Simulation summary

PBEsol predicts that tetragonal NbWSi2 in P4mm has a V/N of 14.6 Å³ per atom. LDA (VWN) gives CaLa2InN in P4/mmm (on the lattice of SrLa2InN) a theoretical Eg of 0.00 eV. LDA gives YTlSSe in P-6m2 (-3.6% uniaxial strain along [0001]) a V/N of 25.2 Å³ per atom. rev-vdW-DF2 predicts that 3R-tantalum(IV) selenide in R3m has a wavenumber of the lowest-lying optical phonon at the Brillouin zone centre (negative if imaginary) of 134.4 cm^-1. LDA predicts that trigonal AlIn2As3 in P-3m1 has a theoretical Eg of 0.00 eV. r2SCAN gives monoclinic Ca2O2Cl3 in C2/m a cell length a of 12.40 angstrom, a b-axis lattice constant of 4.038 angstrom, a lattice constant c of 6.179 angstrom, a theoretical density of 2.372 g/cc, an average nearest-neighbour interatomic distance of 2.239 angstrom and a lattice angle β of the conventional cell of 98.70 deg. r2SCAN predicts that tetragonal ZnTi4 in I4/mmm (-2.4% biaxial strain parallel to (100)) (remark: without LO-TO splitting) has a top zone-centre optical mode of 269 cm^-1. r²SCAN+D3(BJ) predicts that 3R-tungsten(IV) sulfide in R3m (at a pressure of 3 GPa) has a theoretical Eg of 0.96 eV. As measured, WS2 (3R, R3m) at ambient pressure has an optical gap of 2.07 eV. PBEsol gives monoclinic SnZrO4 in P2_1/c a wavenumber of the lowest-lying optical phonon at the Brillouin zone centre (negative if imaginary) of 88.46 cm^-1. r2SCAN predicts that rhombohedral Sr2KO6I in R-3 has a wavenumber of the lowest-lying optical phonon at the Brillouin zone centre (negative if imaginary) of 94.59 cm^-1, an ε∞ (isotropic average) of 3.077, an orientationally averaged refractive index in the long-wavelength limit of 1.754 and a birefringence n∥ − n⊥ relative to the optic axis of 0.008. HSE06 gives monoclinic CsH2PO3S in Cm an average distance from the Cs site to its 5 nearest neighbors of 3.314 angstrom. r2SCAN gives Li7O2Cl3 in I4/mmm (at 1.5 GPa) a wavenumber of the lowest-lying optical phonon at the Brillouin zone centre (negative if imaginary) of 112.6 cm^-1, an ε∞ (isotropic average) of 2.936, an orientationally averaged refractive index in the long-wavelength limit of 1.714 and a birefringence n∥ − n⊥ relative to the optic axis of -0.003. PBEsol gives monoclinic PdCsBr3 in C2/m (+1.5% biaxial strain parallel to (100)) (remark: without LO-TO splitting) a top zone-centre optical mode of 266 cm^-1. r2SCAN gives orthorhombic Hf3ScN4 in Cmmm an intrinsic resistivity at 300 K of 14.8 uOhm cm. B1WC predicts that orthorhombic ordered MgS0.2Se0.8 in Immm (ε_[010] = +3.6%, uniaxial) has a theoretical Eg of 2.70 eV. PBEsol+SOC predicts that tetragonal Co2CeP2 in I4/mmm has a D(E) averaged from about 0.2 eV below to about 0.2 eV above EF of 0.879 states/eV per atom, a maximum spin magnetic moment on a single atom of 0.645 μ_B and a largest single-atom μ_orb (magnitude) of 0.078 μ_B.